Calculated properties

Ni-Ag-Cu compound NiAgCu2 (space group #119) by SCAN => near-Fermi-level density of states (DOS, window half-width ≈ 0.2 eV) 0.455 states/eV per atom, average v_F 5.942 10⁵ m/s
AuCu2Pt (space group F-43m) by DFT-PBE => ΔH_f 0.01 eV atom⁻¹
ZrSi2C2Sn (space group P3m1) by rev-vdW-DF2 => volume per atom 15.1 Å³ per atom
bcc gold by AM05 (remark: doubtful) => near-Fermi-level density of states (DOS, window half-width ≈ 0.2 eV) 0.276 states/eV per atom
HfPtSe4 (space group P2/m), -2% biaxial strain in the (100) plane by PBE+D3(BJ) => strain energy 6.490 meV/atom, average in-plane stress (tensile positive) -2.250 GPa
Li7Sn2 (space group Cmmm), +1.5% uniaxial strain along [010] by DFT-r2SCAN => theoretical electronic band gap 0.00 eV
Mn-Fe compound MnFe2 (space group #65) by MEAM (force field) (remark: without LO-TO splitting) => ω_max(Γ) 271 cm-1
mercury cadmium oxide (HgCd2O3) (space group #8) by DFT-PBE => avg. NN distance at the Cd site (4 neighbors) 2.233 Å